First-principles data

adsorbate-free Cu(111), surface Cu atom (bonded to 9 Cu, and to Ta of the adsorbate; 0.1 Å above the adsorbate-free surface's top heavy atom) beside the adsorbed product of the step Ta(NMe2)5 → Ta(NMe2)4* + NMe2*, coverage 1.14 per nm²; RPBE ΔSCF on r2SCAN+rVV10 geometries (remark: its lab check passed, but had no case like this; the product may have lower forms); core-level Cu 2p3/2 binding energy (from the Fermi level, calibrated to one measured line): 932.56 eV; core-level Cu 2p3/2 binding-energy shift (relative to the substrate's own line): -0.25 eV